Computed values

r²SCAN predicts that AgGaCr₄Se₈ in F-43m, cubic (evaluated at temperature T = 300 K) has a frequency below which heat is carried (50%) of 33 cm-1 and a frequency below which heat is carried (90%) of 107 cm-1.